Within r²SCAN, NbGe2 in Cmcm (no spin) is found to have a formation energy of -0.18 eV atom⁻¹. In experiments on NbGe2 (P6222), the formation enthalpy is -20.8 kcal/mol (298 K).
VTa3 in C2/m was studied in r²SCAN, where its formation energy equals -0.03 eV atom⁻¹.
rocksaline MoMgN2 was studied in AFQMC on cohesion (against r2SCAN), where its auxiliary-field quantum Monte Carlo correction to the cohesive energy equals 0.23 eV atom⁻¹.
Within r²SCAN, GeRuO3 in Cm is found to have a formation energy of -1.40 eV atom⁻¹.
A (13-41) slab of BiPt3IrHfSc3Sb3 in R3m was studied in GGA-PBEsol (remark: may be polar), where its surface energy γ equals 1.58 J/m².
YFe2Ge2 in I4/mmm was studied in GGA-PBEsol, where its G equals 66 GPa and its Young's modulus E equals 171 GPa.
wurtzite BiIn was studied in r²SCAN, where its ρ equals 6.96 g/cm³, its decomposition energy ΔEd (compound minus competing phases) equals 14 meV per atom and its Fermi-level density of states equals 0.02 per eV per atom.
Within r2SCAN+rVV10, Br2O3 in P-1 is found to have a cell volume per atom of 18.7 Å3/atom.
MgSc3Si in P4/nmm was studied in r²SCAN (remark: the magnetic order is undecided), where its magnetization M equals 0.08 μB/atom.
Within r²SCAN, a (10-10) slab of Cr8CoCd3S16 in P6_3mc is found to have a surface energy γ of 1.12 J/m².
The (011) surface of Mn5Co2Al in Pmn21 was studied in r²SCAN, where its surface energy γ equals 1.88 J/m².
Y2AgIn2 in C2/m was studied in r²SCAN, where its magnetization M equals 0.00 μB/atom.
Within r2SCAN+U, ZrFe2O5 in Cmcm is found to have a magnetization M of 0.00 μB/atom.
Within r²SCAN, Zr4Ca3As3 in Cmmm is found to have a ρ of 4.72 g/cm³, a decomposition energy ΔEd (compound minus competing phases) of 116 meV per atom, an energy of cohesion of 4.68 eV atom⁻¹ and a Fermi-level density of states of 0.63 per eV per atom.
RhMnSi in Pnma was studied in r²SCAN, where its cell volume per atom equals 13.9 Å3/atom.
Within r²SCAN, ZnV3N in Cmcm is found to have a cell volume per atom of 11.8 Å3/atom.
Within r²SCAN, Ti3Li2Sb2Te2 in P-3m1 is found to have a ρ of 5.34 g/cm³, a decomposition energy ΔEd (compound minus competing phases) of 105 meV per atom, an energy of cohesion of 3.71 eV atom⁻¹ and a Fermi-level density of states of 0.15 per eV per atom.
LiNa5B6O12 in C2 was studied in r²SCAN, where its cell volume per atom equals 8.2 Å3/atom.
Within r²SCAN, Re6W2Zr3Hf in Cm is found to have a formation energy of -0.36 eV atom⁻¹.
Within r²SCAN, Co2MnMo in P3m1 is found to have a maximum local magnetic moment of 3.74 μB, a saturation magnetization of 0.00 T, an unsigned degree of spin polarisation at EF of 0.00 % and an E(lowest non-FM order) − E(FM) of -12 meV per magnetic atom.
La2GeTe4 in P-4m2 (no spin) was studied in r2SCAN+rVV10, where its formation energy equals -1.32 eV atom⁻¹.
Bi2Ge2S5 in Pnma was studied in r2SCAN+rVV10, where its ρ equals 5.85 g/cm³, its decomposition energy ΔEd (compound minus competing phases) equals 31 meV per atom and its energy of cohesion equals 3.53 eV atom⁻¹.
The (101) surface of MoNi in P4/nmm (no spin) was studied in r²SCAN, where its WF equals 4.49 eV.
Cs2Fe2HfO3(PO4)2 in R32 was studied in HSE, where its cell volume per atom equals 16.5 Å3/atom.
MoIn2O6 in P-31m was studied in the learned potential PET-MAD, at its own relaxed structure and not DFT's, where its V0 (MLIP-relaxed structure) equals 11.77 Å3/atom, its ML-potential energy of formation for structures optimised with the same potential equals -1.825 eV atom⁻¹ and its MLIP energy above competing phases (MLIP-relaxed structures) equals 141 meV per atom.
TiLaAs2 in P2_1/m was studied in r2SCAN+rVV10 (remark: the magnetic order is undecided), where its maximum local magnetic moment equals 0.67 μB, its saturation magnetization equals 0.10 T and its unsigned degree of spin polarisation at EF equals 62 %.
Within r2SCAN+U, Tc2CuLaO6 in P4_2/nmc is found to have a cell volume per atom of 11.6 Å3/atom.
Within r2SCAN+rVV10, a (114) slab of chalcopyrite ZnGeSb2 is found to have a surface energy γ of 0.71 J/m².
Within r²SCAN, W3InO9 in Cm (no spin) is found to have a formation energy of -2.17 eV atom⁻¹.
Al4Ni3 in I4/mmm was studied in r²SCAN, where its ρ equals 5.16 g/cm³, its energy of cohesion equals 4.67 eV atom⁻¹ and its Fermi-level density of states equals 0.35 per eV per atom.
The (110) surface of TiCo7 in Fm-3m was studied in r²SCAN, where its WF equals 4.43 eV.
BeO in P6_222 was studied in r²SCAN, where its K0 equals 237 GPa. Experiment gives BeO (P63mc) a bulk modulus of 220.1 GPa (298 K, isothermal).